DFT results

Task: estimate the r2SCAN meta-GGA result for the neutral point defect V_Pt (next to 4 Au and 8 Pt) in Pt6AuGa (P4/mmm, tetragonal) (calculated in a cell of 32 atoms).
Answer: D(E) averaged from about 0.4 eV below to about 0.4 eV above EF 0.830 states/eV per atom

Q: What does N12-SX give for MgSb2F8 (C2/m, monoclinic) (remark: doubtful)?
A: The hole conductivity effective mass (directional harmonic mean) is 3.137 m₀.

Task: estimate the optB88-vdW result for the (110) surface of RhPt2Al3 (P4/mmm) (6.2 Å film).
Answer: D(E) averaged from about 0.2 eV below to about 0.2 eV above EF 0.434 states/eV per atom

Task: estimate the PBE0 result for Rb2CaNiF6 (Fm-3m, cubic).
Answer: calculated largest energy gap near the Fermi level 7.376 eV, calculated occupied-unoccupied gap 7.376 eV and maximum site-projected spin moment 1.805 μ_B

Q: What does r2SCAN meta-GGA give for the (010) surface of La2NiPtO6 (P21/c) (11.3 Å film)?
A: The magnetic moment is 0.1 μB per atom.

Q: What does PET-OMAD-S (machine-learned potential) give for Hf2TaS4Se2 (C2/m, monoclinic) (remark: doubtful: it includes the strain energy of another functional's geometry)?
A: The E_f is -1.3 eV per atom.

Q: What does HSE06+D3 give for a freestanding sheet of BiSb3Se4Te2 (Cm, monoclinic) (layer count 3)?
A: The energy of cleavage is 0.2 J/m².

Task: estimate the HSEsol result for the point defect Sn_Ga in ZrGaAl2 (I4/mmm, tetragonal) (on 1 of 9 sublattice sites).
Answer: D(E) averaged from about 0.4 eV below to about 0.4 eV above EF 0.241 states/eV per atom

Task: estimate the HSE06 hybrid DFT result for the (101) face of Ni4CuAl5 (P4/mmm, tetragonal) (film thickness 8.5 Å).
Answer: D(E) averaged from about 0.2 eV below to about 0.2 eV above EF 0.357 states/eV per atom

Q: What does PET-OMat-S (machine-learned potential) give for the neutral point defect V_As in Ti2NAs (R3m, rhombohedral) (28-atom cell, chemical potentials of the pure elements)?
A: The energy of formation is 1.7 eV.

Q: What does r2SCAN meta-GGA give for a neutral Pt vacancy in RhPtPdSn (Pmmm) (32-atom cell)?
A: The mean outward relaxation of the nearest neighbours around the defect is -0.040 Å and the max. displacement of host atoms is 0.089 Å.

Task: estimate the r2SCAN meta-GGA result for the neutral point defect V_Al in Ti2Co2Ni2GaAl (P-4m2, tetragonal) (calculated in a cell of 32 atoms).
Answer: mean outward relaxation of the nearest neighbours around the defect -0.014 Å and max. displacement of host atoms 0.037 Å

Task: estimate the r2SCAN+D3(BJ)-ATM result for the neutral point defect V_Ge in BeHgGeSe4 (I-4, tetragonal) (35-atom cell, chemical potentials of the pure elements) (remark: doubtful: it includes the strain energy of another functional's geometry).
Answer: energy of formation 4.7 eV

Task: estimate the AM05 result for CaNi2Pd2Ga6 (Amm2, orthorhombic) (remark: doubtful: it includes the strain energy of another functional's geometry).
Answer: alloy formation enthalpy from the P-6m2 parent compounds CaPd4Ga6 and CaNi4Ga6 -6.177 meV per atom

Q: What does HSE06 hybrid DFT give for the neutral point defect V_Al (site 4 of 4) in In2Al4PSb5 (P1, triclinic) (24-atom cell, chemical potentials of the pure elements) (remark: doubtful: it includes the strain energy of another functional's geometry)?
A: The energy of formation is 3.5 eV.

Task: estimate the HSE06 hybrid DFT result for Cs2InBr4Cl (I4mm).
Answer: E_f -1.6 eV per atom